{"formula": "ordered In0.2Al0.6Ga0.2Sb", "sg": "Pm", "xc": "r2SCAN", "remark": "doubtful: it includes the strain energy of another functional's geometry", "energy of mixing from InGa4Sb5 and InAl4Sb5 in the R3m structure [meV/atom]": 1.200}